Calculated properties

| Crystal | Space group | Method | Shear modulus [GPa] | Young's modulus [GPa] |
|---|---|---|---|---|
| Pt4InSn | Pmc21 | DFT (r2SCAN) | 42 | 117 |
| LaNiC2 | Amm2 | DFT (r2SCAN) | 83 | 207 |